DFT results

Within DFT (r2SCAN), MnCo3H in I4mm is found to have a maximum on-site magnetic moment of 2.99 μ_B, a saturation magnetization of 2.07 T, an absolute DOS spin polarization at E_F of 58 % and an energy of the lowest non-ferromagnetic order relative to the ferromagnetic state of 63 meV per magnetic atom. MnIr3 in R-3m, rhombohedral was studied in DFT (r2SCAN), where its density ρ equals 18.77 g/cm³, its energy above the convex hull of competing phases equals 78 meV/atom, its cohesion energy equals 6.32 eV per atom and its total density of states (TDOS) at E_F equals 0.77 per eV per atom.